First-principles data

Bi substituting for Ir in amorphous Ir$_{45}$Ta$_{55}$, averaged over sites | r2SCAN (remark: this method missed its lab check; a learned potential made the glass; only 1 site gave a value; sites were chosen for an easy hop of the host's atom) | ΔE$_{a}$ vs Ir self-diffusion, vacancy hop (barrier difference − binding): -0.82 eV